Simulation summary

oxygen-deficient antipolar Pbca ZrO2 with cation fractions of 3.12% Al and 3.12% Gd compensated by vacancies at 1.56% of the oxygen positions, stress-free, one quasi-random Zr30AlGdO63 cell by r2SCAN+rVV10 → effective coordination number of Al 4.9, mean bond length of Al 1.903 Å, effective coordination number of Zr 6.7, mean bond length of Zr 2.145 Å, effective coordination number of Gd 6.9, mean bond length of Gd 2.306 Å
AlN (wurtzite), Lu content 8.33% of cation sites, (0001) film at +3% biaxial strain, one quasi-random Al44Lu4N48 cell by r2SCAN+rVV10 → effective coordination number of Al 4.0, mean bond length of Al 1.923 Å, effective coordination number of Lu 4.2, mean bond length of Lu 2.178 Å, effective coordination number of N 3.9, mean bond length of N 1.932 Å